Task: estimate the r2SCAN ΔSCF on r2SCAN+rVV10 geometries result for a surface O atom (bonded to 2 Al, and to Al of the adsorbate; level with the adsorbate-free surface's top heavy atom) beside the adsorbed product of the step O-H* + AlBr3 → O-AlBr2* + HBr on hydroxylated α-Al₂O₃(0001) slab carrying 15.3 bridging OH groups per square nanometer of surface (coverage 0.73 per nm²) (remark: its lab check passed, but had no case like this; the product may have lower forms).
Answer: O 1s binding energy (referenced to the vacuum level of the adsorbate-free surface, calibrated to one measured line) 534.12 eV, O 1s binding energy shift relative to the substrate peak -0.12 eV, O 1s XPS shift due to initial-state effects, measured from the substrate's own peak -0.46 eV and ΔBE_final(O 1s) vs. substrate peak 0.34 eV

Q: What does PBEsol ΔSCF on r2SCAN+rVV10 geometries give for a surface O atom (bonded to H and Hf, and to In of the adsorbate; 2.1 Å below the adsorbate-free surface's top heavy atom; one of 2 alike) beside intact adsorbed InCl3 on am-HfO₂ with a surface OH concentration of 6.7 per nm² (coverage 0.84 per nm²) (remark: its lab check passed, but had no case like this; one small patch, and a learned potential made the glass)?
A: The O 1s binding energy (referenced to the vacuum level of the adsorbate-free surface, calibrated to one measured line) is 536.14 eV and the O 1s binding energy shift relative to the substrate peak is 1.63 eV.

Q: What does PBEsol ΔSCF on r2SCAN+rVV10 geometries give for a surface O atom (bonded to H and Si, and to Hf of the adsorbate; level with the adsorbate-free surface's top heavy atom) beside the adsorbed product of the step O-Hf(OEt)3* → O-HfH(OEt)2* + MeCH=O (earlier: Hf(OEt)4 monomer binds at O-H and loses OEt as EtOH) on (101)-oriented α-cristobalite SiO₂ with a single-silanol surface concentration of 4.9 × 10¹⁴ cm⁻² (coverage 0.61 per nm²) (remark: its lab check passed, but had no case like this; the product may have lower forms)?
A: The O 1s binding energy (referenced to the vacuum level of the adsorbate-free surface, calibrated to one measured line) is 539.15 eV and the O 1s binding energy shift relative to the substrate peak is 1.21 eV.

Task: estimate the HSE06 ΔSCF on r2SCAN+rVV10 geometries result for a surface O atom (bonded to H and Zn, and to In of the adsorbate; donating an H bond to O; level with the adsorbate-free surface's top heavy atom) beside the adsorbed product of the step O-H* + InMe3 → O-InMe2* + CH4 on hydroxylated wurtzite ZnO(10-10) with 3.0 terminal OH, 3.0 bridging OH and 3.0 H₂O per nm² (coverage 0.75 per nm²) (remark: its lab check passed, but had no case like this; the product may have lower forms).
Answer: O 1s binding energy (referenced to the vacuum level of the adsorbate-free surface, calibrated to one measured line) 535.67 eV and O 1s binding energy shift relative to the substrate peak 0.72 eV